Calculated properties

[rev-vdW-DF2] uncoated beta-Ga2O3(010), ordered monolayer of the alcohol C4H10O (R-OH → RO* + H*, R = butyl, H* on a surface anion), 2.91 molecules/nm², 2 per cell (remark: this kind of calculation missed its lab check; such tilts were far too large): mean θ_tilt (tail axis to surface normal) = 66 °
[RPBE//rev-vdW-DF2] SiHCl3* → SiHCl2* + Cl* on Co/Si-terminated CoSi(100) with 1.3 iPr-amd per nm², 1.56 nm² cell, iPr-amd: N,N'-diisopropylacetamidinate (remark: any barrier to entering the layer is left out; the saddle is mainly another motion than the bond's breaking): saddle-point energy with respect to the gaseous reactant = 1.30 eV